We ran DFT (PBEsol) on a cluster of 4 copper atoms on the (100) face of silicon (2×1 reconstruction), with one OH and one H coadsorbed on every dimer and all OH lined up on one side of the row (minimum-energy configuration found, non-reacted with the surface) (remark: the same calculation in r2SCAN+rVV10 missed its lab check; may include a change of the surface itself; an atom lies within the surface; rests on an intact structure that is metastable against reacting with the surface) and found that its energy per atom relative to the bulk metal is 1.10 eV, its binding energy per atom against free atoms (positive if bound) is 2.97 eV and its energy to split into adsorbed clusters of 2 and 2 atoms is 1.11 eV.
We ran DFT (PBEsol) on 5-atom Pt cluster on the Ti(0001) surface (minimum-energy configuration found, non-reacted with the surface) (remark: the same calculation in r2SCAN+rVV10 missed its lab check; the program warned about an electronic state; the slab's magnetism may be an artefact) and found that its energy per atom relative to the bulk metal is -1.45 eV, its binding energy per atom against free atoms (positive if bound) is 7.86 eV and its energy to split into adsorbed clusters of 3 and 2 atoms is 0.06 eV.
We ran r²SCAN+rVV10 on a 6-atom Pd cluster on bare monoclinic HfO2(-111) (lowest form found, unreacted with the surface) (remark: this method missed its lab check; rests on an intact structure that is metastable against reacting with the surface; this method wrongly makes the bulk metal magnetic) and found that its energy per atom relative to the bulk metal is 1.33 eV.
We ran DFT (PBEsol) on a 6-atom W cluster on a free monolayer of MoS2, with one top S in 16 missing (lowest form found, unreacted with the surface) (remark: the same calculation in r2SCAN+rVV10 missed its lab check) and found that its energy per atom relative to the bulk metal is 2.67 eV and its binding energy per atom against free atoms (positive if bound) is 6.47 eV.
When a 6-atom Co cluster on bare β-Si3N4(0001) (minimum-energy configuration found, non-reacted with the surface) is calculated with r²SCAN+rVV10 (remark: this method missed its lab check; the surface is metastable, as it has a lower form; the reference is hcp Co, though this method puts fcc lower), the energy per atom relative to the bulk metal is 0.44 eV.
When Ir 2-atom cluster on α-cristobalite SiO2(101) with 4.9 F per square nanometre (minimum-energy configuration found, non-reacted with the surface) is calculated with r²SCAN+rVV10 (remark: this method missed its lab check; rests on an intact structure that is metastable against reacting with the surface), the energy per atom relative to the bulk metal is 5.04 eV and the binding energy per atom against free atoms (positive if bound) is 2.54 eV.
When Mo_5/TiN(111)-Ti (clean surface, Ti-terminated) (minimum-energy configuration found, non-reacted with the surface) is calculated with RPBE (remark: the same calculation in r2SCAN+rVV10 missed its lab check; the slab's magnetism may be an artefact), the energy per atom relative to the bulk metal is 0.81 eV, the binding energy per atom against free atoms (positive if bound) is 4.84 eV and the energy to split into adsorbed clusters of 3 and 2 atoms is 0.86 eV.
We ran rev-vdW-DF2 on a cluster of 3 Cu atoms on the 2×1-reconstructed Ge(100) surface with one H adsorbed on each dimer atom (minimum-energy configuration found, non-reacted with the surface) (remark: the same calculation in r2SCAN+rVV10 missed its lab check; rests on an intact structure that is metastable against reacting with the surface; the flat form isn't level) and found that its energy per atom relative to the bulk metal is 1.34 eV and its binding energy per atom against free atoms (positive if bound) is 2.26 eV.
When a 2-atom Co cluster on bare θ-TaN(0001), ending in Ta (lowest form found, unreacted with the surface) is calculated with r²SCAN+rVV10 (remark: this method missed its lab check; the program warned about an electronic state; the slab's magnetism may be an artefact; its magnetic state differs between methods; the reference is hcp Co, though this method puts fcc lower), the energy per atom relative to the bulk metal is 0.16 eV.
When W4 cluster adsorbed on clean alpha-MoO3(010) (minimum-energy configuration found, non-reacted with the surface) is calculated with DFT (PBEsol) (remark: the same calculation in r2SCAN+rVV10 missed its lab check; an atom lies within the surface; a larger cell may hold a lower, longer shape; rests on an intact structure that is metastable against reacting with the surface), the energy per atom relative to the bulk metal is 1.31 eV, the binding energy per atom against free atoms (positive if bound) is 7.84 eV and the energy to split into adsorbed clusters of 2 and 2 atoms is -0.18 eV.
When 6-atom Pd cluster on the Mo(110) surface (minimum-energy configuration found, non-reacted with the surface) is calculated with r²SCAN+rVV10 (remark: this method missed its lab check; this method wrongly makes the bulk metal magnetic), the energy per atom relative to the bulk metal is -0.53 eV.
We ran r²SCAN+rVV10 on a 3-atom Co cluster on monolayer 1T-HfS2 (lowest form found, unreacted with the surface) (remark: this method missed its lab check; rests on an intact structure that is metastable against reacting with the surface; the reference is hcp Co, though this method puts fcc lower) and found that its energy per atom relative to the bulk metal is 1.50 eV.
We ran DFT (PBEsol) on Mo_2/Si0.5Ge0.5(100)-(2×1) with each surface dimer atom capped by one H (most stable isomer identified, with any surface reaction) (remark: the same calculation in r2SCAN+rVV10 missed its lab check; it reacts with the surface, and a lower structure may well be missing) and found that its energy per atom relative to the bulk metal is 2.29 eV and its binding energy per atom against free atoms (positive if bound) is 4.83 eV.
We ran r²SCAN+rVV10 on Ta_6 cluster on 1L-WSe2 (minimum-energy configuration found, non-reacted with the surface) (remark: this method missed its lab check) and found that its energy per atom relative to the bulk metal is 2.94 eV, its binding energy per atom against free atoms (positive if bound) is 5.37 eV and its energy to split into adsorbed clusters of 3 and 3 atoms is 6.80 eV.